Computed values

- β-silicon nitride [#176], Al-on-Si substitution (AlSi), charge 0, spin 1/2, about Cs symmetry, nucleus: Si with 4 N at 1.69 to 1.76 Å, 3.45 Å from the atom with the most spin, mean of 2 alike: HSE (remark: the isotropic part lacks core polarization) ²⁹Si HFC Axx (principal value of smallest magnitude) 3.98 MHz, middle principal silicon-29 HFC value by magnitude 5.12 MHz, ²⁹Si A-tensor eigenvalue of greatest magnitude 5.27 MHz
- 4H-silicon carbide [#186], O–O defect pair (OC–OC), 4H polytype, charge +1, spin 1/2, on the hexagonal site of C and the hexagonal site of C, about C1 symmetry, nucleus: Si with 4 C at 1.87 to 1.88 Å, 3.01 Å from the atom with the most spin: HSE (remark: this charge is never the stable one; the isotropic part lacks core polarization) ²⁹Si HFC Axx (principal value of smallest magnitude) -33.2 MHz, middle principal silicon-29 HFC value by magnitude -34.4 MHz, ²⁹Si A-tensor eigenvalue of greatest magnitude -44.7 MHz